DFT results

R-3c AlF3(01-12) on F-43m InSb(110) by r2SCAN+rVV10 with HSE06 band edges (remark: this method missed its lab check) -> CBO (film − the substrate) 2.66 eV
La3Ir2Zn9 (Immm), iridium-193 Mössbauer spectra by DFT (r2SCAN) -> Mössbauer quadrupole splitting of iridium 4.40 mm/s, Ir-site Vzz 25.9 ×10²¹ V/m², η of the EFG at Ir 0.81
Hg2MoF5 (C2/m) by r2SCAN+U -> magnitude of CQ(Mo) 1.42 MHz, Mo NQR frequency ν_NQR (highest line) 0.398 MHz
AgS2O7 (P-1), absolute temperature 300 K by DFT (r2SCAN) -> phonon frequency below which 90% of the heat is carried for a grain size of 100 nm 288 cm⁻¹
TlPbHgCl5 (C2/c) by r2SCAN+rVV10 -> magnitude of CQ(Hg) 104 MHz, Hg NQR frequency ν_NQR (highest line) 53.4 MHz
Pb(111) on Al2O3(100) (β-gallia structure) by r2SCAN+rVV10 -> interface spacing 3.27 Å
Ba3Pt2Sb4 (C2/m) by r2SCAN+rVV10 -> Pt-site Vzz 21.8 ×10²¹ V/m², η of the EFG at Pt 0.81
CaMnGe2O7 (C2) by r2SCAN with spin–orbit coupling -> orbital magnetic moment of manganese with spins along the b axis -0.017 μB
Ce6PaS12 (R-3) by r2SCAN+rVV10 -> Ce 4f-band center vs. EF (occupied states) -0.48 eV
MnAuZn2 (I4/mmm), gold-197 Mössbauer spectra by DFT (r2SCAN) -> Mössbauer quadrupole splitting of gold 0.91 mm/s, Au-site Vzz 8.55 ×10²¹ V/m², η of the EFG at Au 0.00
Hf2Fe5GeB2 (P4/mbm) by r2SCAN with spin–orbit coupling -> magnetocrystalline anisotropy energy per unit volume 0.57 MJ/m³, E_MCA 0.083 meV per magnetic atom, anisotropy field Ba 5.7 T, κ (magnetic hardness) 3.37, theoretical maximum energy product 13 kJ/m³
Ca2CoIr (R3m), iridium-193 Mössbauer spectra by r2SCAN+rVV10 -> η of the EFG at Ir 0.00